First-principles data

CaLa13Zr2 [P4/mmm], two widely spaced dopants / PBEsol (remark: doubtful) / pair interaction energy (negative = attractive) 0.046 eV
B2PAs [I-42d] / r2SCAN / lattice parameter a 4.659 Å / lattice parameter c 9.305 Å
Ba2Ag5BiS6 [C2/m] / MACE-MPA-0 (machine-learned potential) / ΔHf -0.72 eV/atom
PdAg2F6 [P-31m], neutral Pd-on-Ag antisite, supercell of 27 atoms / LDA / net μ_spin per cell 1 μ_B / maximum site-projected spin moment 0.815 μ_B
La2YSn [P4/mmm] / PET-OMat-S (machine-learned potential) / ΔHf -0.45 eV/atom
wolframite-type MgWO4 [P2/c], P substituting for O (next to 1 W), 1 in 16 / HISS / theoretical max. energy gap near EF 2.621 eV / theoretical energy separation between the highest filled and lowest empty states 2.621 eV / net μ_spin per cell 1 μ_B / maximum site-projected spin moment 0.439 μ_B [experimental value: undoped MgWO4 (wolframite, P2/c): band gap = 4.06 eV (direct, optical absorption)]
Fe10Si, (100) slab, t ≈ 10 Å, outermost Fe atoms replaced with Co / HSE06 / density of states within about 0.2 eV of the Fermi energy 0.235 states/eV per atom / degree of spin polarisation around EF -15.93 % / maximum site-projected spin moment 3.233 μ_B
Fe5Co3PdNi [P4mm], (110) surface, 5.7 Å film / r2SCAN / magnetization M 2.18 μB per atom
GaSF [Pnnm], P-on-S substitution, 1/8 substitution / rVV10 / net μ_spin per cell 1 μ_B / maximum site-projected spin moment 0.469 μ_B
LuO2 [C2/m], P-on-O substitution (next to 1 O), 1/16 substitution / HSE06 / theoretical max. energy gap near EF 2.036 eV / theoretical energy separation between the highest filled and lowest empty states 1.393 eV / net μ_spin per cell 1 μ_B / maximum site-projected spin moment 0.155 μ_B
MgIn3Sn2, (010) slab, ~14 Å thick, indexed on the ordered crystal's axes, outermost Sn replaced by Ga / LDA (remark: doubtful) / density of states within about 0.2 eV of the Fermi energy 0.483 states/eV per atom
Ir7Ga [Fm-3m], Ni substituting for Ir (next to 12 Ir), 14.3% Ni / r²SCAN+SOC / density of states within about 0.4 eV of the Fermi energy 1.114 states/eV per atom
RhAu2Zn3 (110) surface [P4/mmm], 8.6 Å thick layer / GAM (remark: doubtful) / density of states within about 0.2 eV of the Fermi energy 0.362 states/eV per atom
TaPtNiCu [I-4m2], (100) surface, 5.7 Å film / PBEsol / surface energy 2.68 J/m^2
ScAlO3 perovskite [Pnma], Pb substituting for Sc, 1 in 8 / LDA (remark: doubtful: it includes the strain energy of another functional's geometry) / ΔE_sub 8.03 eV
A15 Ti3Pt / OFR2 / density of states within about 0.4 eV of the Fermi energy 1.246 states/eV per atom
elpasolite Rb2NaCrF6, Ba-on-Rb substitution, 1/6 substitution / r2SCAN / net μ_spin per cell 10 μ_B / maximum site-projected spin moment 2.939 μ_B
CoAsO4 [Pnc2], neutral Co vacancy, 48-atom simulation cell, with respect to the elemental phases / r2SCAN / formation energy 5.96 eV
Hf3Si, (100) slab, t ≈ 11 Å, outermost Hf atoms replaced with Ti / HSE06 / theoretical Eg 0.00 eV
Rb3K2CuAs2 [R-3m] / WC / ΔHf -0.31 eV/atom
RbNbAsO5Cl [P4/nmm] / optB88-vdW / theoretical max. energy gap near EF 3.158 eV / theoretical energy separation between the highest filled and lowest empty states 3.158 eV
Hf3RhCo2 [Cmmm] / SG4 / cell volume per atom 15.7 Å³ per atom
ZrPd5Ag2 [I4/mmm], (100) surface, 8.1 Å film / HSE12 (remark: doubtful: it includes the strain energy of another functional's geometry) / surface energy 1.44 J/m^2
Mn2FePt2Ni7 [Cmmm] / HSE06 / density of states within about 0.4 eV of the Fermi energy 0.256 states/eV per atom / degree of spin polarisation around EF -11.77 % / maximum site-projected spin moment 4.032 μ_B
CaYAgS3 [P2_1/m] / HSEsol / theoretical direct band gap 1.960 eV
NbNi3 (0001) surface [R-3m], 12.8 Å thick layer / HSE06 / theoretical Eg 0.00 eV
silver antimonate [C2/m], neutral O vacancy (site 2 of 2), 30-atom simulation cell, with respect to the elemental phases / LDA (remark: doubtful: it includes the strain energy of another functional's geometry) / formation energy 3.07 eV
HFeO2 [P1], Zn-on-Fe substitution (site 2 of 2), 1/16 substitution / revPBE0 (remark: doubtful: the run may have ended in a false, metastable or unconverged electronic or spin state) / theoretical max. energy gap near EF 2.157 eV / theoretical energy separation between the highest filled and lowest empty states 2.157 eV / net μ_spin per cell 2 μ_B
Co3Al3Si [R-3m], Bi-on-Si substitution, 1/4 substitution / r2SCAN (remark: doubtful) / ΔE_sub 2.89 eV
ZrPtS3Te [P3m1], Fe-on-Pt substitution, 1/4 substitution / r²SCAN+rVV10 / lattice parameter a 3.688 Å / lattice parameter c 11.67 Å / average distance from the dopant site to its 6 nearest neighbors 2.561 Å / ΔV/V (per-atom volumes) -0.379 %
MnFe2Al3 (101) surface [P4/mmm], 5.4 Å thick layer / r2SCAN / magnetization M 1.36 μB per atom
CoSn8 (10-10) surface [P-62m], 13.9 Å thick layer / PBEsol / surface energy 0.37 J/m^2